Calculated properties

With r2SCAN, we obtain for tetragonal Pt7Hf (space group I4/mmm) a volume of 15.7 A^3/atom.